With r2SCAN on r2SCAN+rVV10 geometries, we obtain for a surface O atom (bonded to H and Si, and to Zr of the adsorbate; level with the adsorbate-free surface's top heavy atom) beside intact adsorbed ZrI4 on α-cristobalite SiO2(101) with 4.9 single silanols per nm² (coverage 0.61 per nm²) a Bader charge of O (ground state) of -1.51 e and a Bader charge of O (with the core hole, counting its charge) of -1.09 e.
Calculations on the gas-phase reaction SiH3N(C(CH3)(NCH(CH3)2))(CH(CH3)2) → SiH3N(C(CH3)(NCHCH3))(CH(CH3)2) + CH3 with PBE0-D3(BJ) (remark: not checked against measurements) yield a reaction enthalpy at 298 K of 299.4 kJ/mol and a reaction entropy at 298 K and 1 bar of 179 J/(mol K).